bare β-Si3N4(10-10), recoil ejection of N from the surface, one trajectory with 10.2 eV imparted along the outward normal to the topmost atom, N, held to the surface by 2 N-Si bonds, 1.32 nm² surface cell at 0 K / r²SCAN molecular dynamics / kinetic energy of the N along the normal (at 4.73 fs): 7.79 eV / kinetic energy of the N along the normal (at 10.7 fs): 4.18 eV / kinetic energy of the N along the normal (at 17.01 fs): 3.02 eV / kinetic energy of the N along the normal (at 25.98 fs): 2.09 eV / kinetic energy of the N along the normal (at 36.37 fs): 1.52 eV / kinetic energy of the N along the normal (at 48.01 fs): 1.18 eV